## Pt6AgAu3Cu4 (P1)
DFT-HSE06 results
remark: doubtful: it includes the strain energy of another functional's geometry
formation energy from the elements: -0.07 eV per atom

## Sc2V2AsP3O16 (Cm)
DFT-PBEsol results
formation energy from the elements: -2.44 eV per atom

## CaScPt₂Ga₂ (P3̄m1, no. 164)
DFT-r2SCAN results
formation energy from the elements: -1.06 eV per atom

## MgCo₄Ga₃ (R3̄m, no. 166)
DFT-HSE06 results
remark: doubtful: it includes the strain energy of another functional's geometry
formation energy from the elements: -0.03 eV per atom